- Y<sub>2</sub>CO (R-3m, no. 166): PBEsol calculated E<sub>g</sub> 0.00 eV
- K<sub>2</sub>TlBi<sub>3</sub>S<sub>6</sub> (potassium thallium bismuth sulfide) (C2/m, no. 12): PBE0 calculated E<sub>g</sub> 2.41 eV
- aluminium phosphide (AlP) (R-3m, no. 166), (0001) slab, 6.6 Å film: PBE calculated E<sub>g</sub> 2.16 eV [experiment: bulk AlP (F-43m): band gap = 2.5 eV (0 K)]
- InPbTe<sub>2</sub> (indium lead telluride), film, in (110) orientation,, about 13 Å thick ({100} on the underlying cubic axes): PBEsol calculated E<sub>g</sub> 0.00 eV
- MgCdTe2 (R3m), (11-20) surface, 4.6 Å film: HSE06@PBE calculated E<sub>g</sub> 3.11 eV
- Mg<sub>6</sub>SiGe<sub>2</sub> (001) (Immm, no. 71), 13.5 Å film: PBEsol calculated E<sub>g</sub> 0.33 eV
- CoNiGeSi (Pmc21), (010) surface, 17.2 Å film: PBE calculated E<sub>g</sub> 0.00 eV
- defect chalcopyrite cadmium thiogallate: HSE03 calculated E<sub>g</sub> 3.18 eV [experiment: band gap = 3.44 eV (298 K, direct; nature of gap disputed, absorption)]
- SnGe<sub>3</sub>AsS<sub>2</sub>Cl (Pm, no. 6), 2D slab, 1 layer: HSE06@PBE calculated E<sub>g</sub> 0.59 eV
- Zr<sub>3</sub>CN (R3c, no. 161): PBE calculated E<sub>g</sub> 0.00 eV
- Ti<sub>3</sub>CN<sub>2</sub> (010) (Cmmm, no. 65), 19.1 Å film: PBEsol calculated E<sub>g</sub> 0.00 eV
- Sr<sub>3</sub>CdFe<sub>2</sub>O<sub>6</sub> (strontium cadmium iron oxide) (C2/m, no. 12): PBE calculated E<sub>g</sub> 0.00 eV